Formula & Space group & Case & Theory & Remark & Result \\
\hline
α-cristobalite SiO2(101) with 4.9 single silanols per nm² & - & reaction Al-O-H* + SiH(NMe2)3 → Al-O-SiH(NMe2)2* + HNMe2 (next cycle's ligand exchange; following O-H* + AlMe3 → O-AlMe2* + CH4 and then O-AlMe2* + H2O → O-AlMe(OH)* + CH4 and then O-AlMe(OH)* + H2O → O-Al(OH)2* + CH4; the grafted Al is bonded to one O and one OH of the surface), 1.63 nm² cell & r²SCAN+rVV10 & not checked against measurements; the starting surface has a lower form & reactant Ead (negative for exothermic adsorption) -1.10 eV; ΔE_rxn (separated reactants → separated products) -0.94 eV; reaction energy from separated reactants to separated products at the most favorable site found -1.49 eV; E(adsorbed products before desorption) − E(separated reactants) -1.41 eV; gaseous product desorption energy 0.48 eV \\
Si–O bond cleavage in SiF3-OSiH3 (a cluster model of SiO2) by HF2⁻ in aqueous solution & - & no further explicit waters, etchant at 1 mol/L, associative path & PBE0-D3(BJ)/SMD//B3LYP-D4 & this method missed its lab check; with so few waters the barrier may be far off & ΔG‡ at 25 °C (maximum rise in G from the reactants or any prior minimum) 62.0 kJ mol⁻¹; log10 of the per-bond transition state theory rate in s⁻¹ at 25 °C in 1 M etchant 1.9 \\
N2 on the hfac-covered Rh(111) surface (1.3 hfac nm⁻²) & - & 1.57 nm² cell, hfac: hexafluoroacetylacetonate & rev-vdW-DF2 & this method missed its lab check on clean surfaces & chemisorption or physisorption energy (negative if bound) -0.70 eV \\
Ge(100)-(2×1):H,OH with one of each on every dimer and all OH along the same edge of the row & - & adsorbed product of the step O-H* + InMe3 → O-InMe2* + CH4, coverage 0.78 per nm² & r²SCAN on r²SCAN+rVV10 geometries & the product may have lower forms & ΔE_vac relative to the adsorbate-free surface -0.23 eV \\
non-crystalline In-Zn oxide of metal composition In:Zn = 1:3 & - & O atom (bonded to 4 Zn; 3.21 Å from the defect) at an O vacancy (charge 0; the missing O was bonded to 2 In and 2 Zn; nearest metals Zn at 1.8 Å, In at 2.2 Å, In at 2.2 Å, Zn at 2.4 Å and Zn at 3.1 Å) & DFT (r2SCAN) & such values missed their lab check; a learned potential made the glass; it may ionize in a larger cell & C_Q (e²qQ/h) of ¹⁷O 2.31 MHz; quadrupolar asymmetry 0.73 \\
Ni_Mo in MoSi2(10-11) (hexagonal, Si termination, site depth 1.2 Å) & - & - & BEEF-vdW on rescaled rev-vdW-DF2 geometries & the same calculation in rev-vdW-DF2 missed its lab check on pure metals & substitution energy relative to bulk Mo and ferromagnetic bulk Ni 0.87 eV; energy of segregation from the corresponding site 4.6 Å deep to this site (negative if favorable) -0.80 eV \\
bromine transfer from SiH2Br2* to the Sc/Si-terminated ScSi(010) surface (c < a < b axis convention) to give SiH2Br* and Br* & - & - & optB88-vdW//rev-vdW-DF2 & not checked against measurements; an adsorbate has partly split; a bond is so stretched that an adsorbate may be little more than its pieces & reaction energy at infinite separation of the adsorbed species -0.70 eV \\
NiCl2 adsorbed on Si-terminated NiSi2(111) precovered with 8.7 Cl per nm² & - & 1.15 nm² cell & rev-vdW-DF2 & this method missed its lab check on clean surfaces; the surface itself rearranges & chemisorption or physisorption energy (negative if bound) -0.91 eV \\
hydrogen-covered (100) face of Si0.5Ge0.5 (2×1 phase, one H bound to each dimer atom) & - & band of the rock of CH3 bonded to N (mixed with the rock of CH3 bonded to C; the higher in wavenumber of 2 such; 3 modes per cell) at the reacting site after the step Si-H* + Hf(NEtMe)4 → Si-Hf(NEtMe)3* + HNEtMe, 1.2 nm² cell & r²SCAN+rVV10 & one random arrangement of the alloy; the product may have lower forms & fraction of the band's vibrational character from the assigned motion 30 % \\
the gas-phase ligand exchange Mo(CH2CHCH2)Cp(CO)2 + AlH(CH3)2 → MoHCp(CO)2 + Al(CH2CHCH2)(CH3)2 & - & - & transition-state theory with Eckart tunneling on PW6B95-D3(BJ)//ωB97X-D3(BJ) & not checked against measurements & log10 of the bimolecular rate constant in cm³/(molecule·s) at 100 °C (high-pressure limit) -26.1; log10 of the bimolecular rate constant in cm³/(molecule·s) at 200 °C (high-pressure limit) -22.7; log10 of the bimolecular rate constant in cm³/(molecule·s) at 300 °C (high-pressure limit) -21.3; log10 of the bimolecular rate constant in cm³/(molecule·s) at 400 °C (high-pressure limit) -20.4 \\
Ti-doped orthorhombic Pbcn Hf0.5Zr0.5O2 with 12.5% of cation sites doped & - & clamped to the polar phase's (111) plane at +2% biaxial strain, in its own lowest orientation, one quasi-random Hf14Zr14Ti4O64 cell & r²SCAN+rVV10 & not checked against measurements & energy relative to the polar o-phase (Pca2_1) film 22.7 meV per formula unit \\
aqueous Si-N bond scission in Si(SiH3)2(NH2)-NHSiH3, a silicon-rich nitride cluster, by the HF2⁻ anion & - & 3 further explicit waters, etchant at 1 mol/L, associative path & r²SCAN-D4/SMD//B3LYP-D4 & this method missed its lab check & complexation free energy at 25 °C (reactant complex minus separated reactants) 19.9 kJ mol⁻¹; free-energy difference at 25 °C (first intermediate, an adduct, minus separated reactants) -27.1 kJ mol⁻¹; Gibbs energy at 25 °C of the second transition state, where the silicon–fluorine bond forms, referenced to infinitely separated reactants 27.4 kJ mol⁻¹; free energy of intermediate 2 (an adduct) with respect to the isolated reactants at 25 °C -7.2 kJ mol⁻¹; relative Gibbs energy of intermediate 3 (adduct, 25 °C, separated reactants = 0) 0.9 kJ mol⁻¹; relative Gibbs energy of TS4 (hydrogen transfer, 25 °C, separated reactants taken as zero) 12.1 kJ mol⁻¹ \\
gaseous CF2BrI & - & name: bromodifluoroiodomethane & G0W0@ωB97X-D3(BJ)//ωB97X-D3(BJ) & not checked against measurements & vertical ionization energy from occupied level 10 (counted from the HOMO, degenerate levels as one) 22.0 eV; vertical ionization energy from occupied level 11 (counted from the HOMO, degenerate levels as one) 23.4 eV; vertical ionization energy from occupied level 12 (counted from the HOMO, degenerate levels as one) 26.2 eV; vertical ionization energy from occupied level 13 (counted from the HOMO, degenerate levels as one) 38.5 eV; vertical ionization energy from occupied level 14 (counted from the HOMO, degenerate levels as one) 40.3 eV \\
zirconium nitride (ZrN) & Fm-3m & (111) surface, 15.9 Å slab, with a stepped cut in a cell of 6.49 × 6.49 Å at 60°, on one of the slab's two faces, for the N atom 2.31 Å below the outermost atom & DFT (r2SCAN) & r2SCAN probably overstates the clean faces' magnetism & Bader charge -1.81 e; minimum N-Zr distance 2.165 Å; on-site magnetic moment m 0.00 μ_B \\
La diffusion along the coincidence interface of Rh(111) with Al-terminated α-Al2O3(0001) & - & matched at 3:1 surface cells, rotated by 30°, Al2O3 strained by -2.2% and -2.2% & DFT (r2SCAN) & this method missed its lab check; an idealized interface; the cell's two interfaces act on each other across the thin layer & energy change on segregation from the lowest-energy site in bulk Rh (negative if energetically favourable) -3.26 eV \\
AlN(10-10) slab with each top Al terminated by a single NH2 and each top N by a single H & - & surface N atom (bonded to 2 H and Al, and to Si of the adsorbate; donating an H bond to N; 0.2 Å above the adsorbate-free surface's top heavy atom; one of 2 alike) beside intact adsorbed SiH2Cl2, coverage 1.08 per nm² & PBEsol ΔSCF on r²SCAN+rVV10 geometries & its lab check passed, but had no case like this; partly dissociated, with a bond stretched by over 18% & N 1s binding energy (referenced to the vacuum level of the adsorbate-free surface, calibrated to one measured line) 402.94 eV; N 1s core-level shift with respect to the substrate line 2.00 eV \\